## BN (space group No. 216), S$_\text{N}$–Mg$_\text{B}$, charge 0, atom: B with 3 N at 1.54 to 1.55 Å and 1 S at 1.78 Å, 1.8 Å from the defect
HSE06 ΔSCF on r2SCAN geometries results
remark: such values missed their lab check, which had only other elements
B 1s core-level shift relative to the perfect crystal: -0.27 eV